{"compound": "Ti5NiIr4", "space_group": "#123", "method": "DFT (r2SCAN)", "perceptual lightness L*": 77, "CIELAB a*": -1, "yellowness (b*)": -1, "C* value in CIELAB color space": 1}
{"compound": "Sr2MgGa3Al4", "space_group": "#115", "method": "DFT (r2SCAN)", "ρλ along the worst axis [×10⁻¹⁶ Ω m²]": 134}